DFT results

crystal, symmetry, functional, result
hexagonal HfIrAl, P-62m, r2SCAN, "ε″ (interband, 3 eV) 15; ε″ (interband, 5 eV) 12"
hexagonal ScCuSn, P63mc, r2SCAN, "ε″ (interband, 3 eV) 13; ε″ (interband, 5 eV) 11"
monoclinic LaRuSn2, P21/m, r2SCAN, "ε″ (interband, 3 eV) 14; ε″ (interband, 5 eV) 9.4"
tetragonal WPd6Ga, P4/mmm, r2SCAN, "ε″ (interband, 3 eV) 18; ε″ (interband, 5 eV) 6.8"
Au8In3, C2/m, r2SCAN, "ε″ (interband, 0.5 eV) 82; ε″ (interband, 0.75 eV) 37; ε″ (interband, 1 eV) 35; ε″ (interband, 1.25 eV) 32; ε″ (interband, 1.5 eV) 23; ε″ (interband, 2 eV) 13"
hexagonal YFe6Si6, P6/mmm, r2SCAN, "ε″ (interband, 0.5 eV) 53; ε″ (interband, 0.75 eV) 39; ε″ (interband, 1 eV) 37; ε″ (interband, 1.25 eV) 28; ε″ (interband, 1.5 eV) 23; ε″ (interband, 2 eV) 20"
orthorhombic Sr4Pd3P, Pmm2, r2SCAN, "ε″ (interband, 3 eV) 10; ε″ (interband, 5 eV) 4.3"
trigonal BaSrCu2Ge2, P-3m1, r2SCAN, "ε″ (interband, 0.5 eV) 12; ε″ (interband, 0.75 eV) 9.8; ε″ (interband, 1 eV) 19; ε″ (interband, 1.25 eV) 23; ε″ (interband, 1.5 eV) 16; ε″ (interband, 2 eV) 10"
tetragonal SrRh4P2, P42/mnm, r2SCAN, "ε″ (interband, 0.5 eV) 47; ε″ (interband, 0.75 eV) 37; ε″ (interband, 1 eV) 32; ε″ (interband, 1.25 eV) 30; ε″ (interband, 1.5 eV) 35; ε″ (interband, 2 eV) 28"
tetragonal Sr2Pd4AgBi3, P-4m2, r2SCAN+rVV10, "ε″ (interband, 0.5 eV) 56; ε″ (interband, 0.75 eV) 28; ε″ (interband, 1 eV) 27; ε″ (interband, 1.25 eV) 16; ε″ (interband, 1.5 eV) 13; ε″ (interband, 2 eV) 12"
orthorhombic Pd5AuGa6, Cmmm, r2SCAN, "ε″ (interband, 0.5 eV) 36; ε″ (interband, 0.75 eV) 29; ε″ (interband, 1 eV) 26; ε″ (interband, 1.25 eV) 22; ε″ (interband, 1.5 eV) 14; ε″ (interband, 2 eV) 13"
monoclinic HfZr4Ru, C2/m, r2SCAN, "ε″ (interband, 0.5 eV) 94; ε″ (interband, 0.75 eV) 51; ε″ (interband, 1 eV) 36; ε″ (interband, 1.25 eV) 32; ε″ (interband, 1.5 eV) 31; ε″ (interband, 2 eV) 25"
tetragonal VGa2Al, I-4m2, r2SCAN, "ε″ (interband, 3 eV) 21; ε″ (interband, 5 eV) 21"
Sc4Pd2Cu, R-3m, r2SCAN, "ε″ (interband, 3 eV) 7.4; ε″ (interband, 5 eV) 8.6"
hexagonal PrAuPb, P63/mmc, r2SCAN, "ε″ (interband, 3 eV) 14; ε″ (interband, 5 eV) 8.6"
HfZrNbPd, P4mm, r2SCAN, "ε″ (interband, 3 eV) 11; ε″ (interband, 5 eV) 11"
orthorhombic BaCu3In2, Cmcm, r2SCAN, "ε″ (interband, 3 eV) 9.3; ε″ (interband, 5 eV) 5.0"
monoclinic Hf5ZrN5, C2/m, r2SCAN, "ε″ (interband, 3 eV) 8.1; ε″ (interband, 5 eV) 4.5"
monoclinic Rh6PtAl, C2/m, r2SCAN, "ε″ (interband, 0.5 eV) 196; ε″ (interband, 0.75 eV) 134; ε″ (interband, 1 eV) 102; ε″ (interband, 1.25 eV) 79; ε″ (interband, 1.5 eV) 57; ε″ (interband, 2 eV) 31"
ScPtZn11, C2/m, r2SCAN, "ε″ (interband, 0.5 eV) 108; ε″ (interband, 0.75 eV) 64; ε″ (interband, 1 eV) 42; ε″ (interband, 1.25 eV) 30; ε″ (interband, 1.5 eV) 25; ε″ (interband, 2 eV) 18"
tetragonal Mg7Sn, I4/mmm, r2SCAN, "ε″ (interband, 0.5 eV) 120; ε″ (interband, 0.75 eV) 79; ε″ (interband, 1 eV) 52; ε″ (interband, 1.25 eV) 34; ε″ (interband, 1.5 eV) 27; ε″ (interband, 2 eV) 17"
hexagonal SmMgTl, P-62m, r2SCAN, "ε″ (interband, 0.5 eV) 22; ε″ (interband, 0.75 eV) 35; ε″ (interband, 1 eV) 43; ε″ (interband, 1.25 eV) 36; ε″ (interband, 1.5 eV) 32; ε″ (interband, 2 eV) 26"
PtIrTe6, R-3, r2SCAN+rVV10, "ε″ (interband, 0.5 eV) 45; ε″ (interband, 0.75 eV) 35; ε″ (interband, 1 eV) 36; ε″ (interband, 1.25 eV) 34; ε″ (interband, 1.5 eV) 29; ε″ (interband, 2 eV) 29"
monoclinic Sc6Ge2PS3, C2/m, r2SCAN, "ε″ (interband, 3 eV) 9.2; ε″ (interband, 5 eV) 6.8"
rhombohedral Y3RuZn8, R3m, r2SCAN, "ε″ (interband, 3 eV) 14; ε″ (interband, 5 eV) 7.9"
orthorhombic CaIrGa, Pnma, r2SCAN, "ε″ (interband, 0.5 eV) 47; ε″ (interband, 0.75 eV) 33; ε″ (interband, 1 eV) 27; ε″ (interband, 1.25 eV) 26; ε″ (interband, 1.5 eV) 22; ε″ (interband, 2 eV) 24"
La2MgAl3, R-3m, r2SCAN, "ε″ (interband, 0.5 eV) 55; ε″ (interband, 0.75 eV) 49; ε″ (interband, 1 eV) 52; ε″ (interband, 1.25 eV) 44; ε″ (interband, 1.5 eV) 28; ε″ (interband, 2 eV) 29"
orthorhombic Rh5ZnB2, Immm, r2SCAN, "ε″ (interband, 3 eV) 12; ε″ (interband, 5 eV) 7.1"
orthorhombic Sc2Sn5, Pmmn, r2SCAN, "ε″ (interband, 3 eV) 17; ε″ (interband, 5 eV) 8.2"
La2Cu15Zn2, R-3m, r2SCAN, "ε″ (interband, 0.5 eV) 144; ε″ (interband, 0.75 eV) 78; ε″ (interband, 1 eV) 55; ε″ (interband, 1.25 eV) 34; ε″ (interband, 1.5 eV) 21; ε″ (interband, 2 eV) 11"
EuCo2Si2, I4/mmm, r2SCAN, "ε″ (interband, 3 eV) 10; ε″ (interband, 5 eV) 6.8"
tetragonal Ti3Si, I4/mmm, r2SCAN, "ε″ (interband, 0.5 eV) 71; ε″ (interband, 0.75 eV) 64; ε″ (interband, 1 eV) 44; ε″ (interband, 1.25 eV) 31; ε″ (interband, 1.5 eV) 23; ε″ (interband, 2 eV) 20"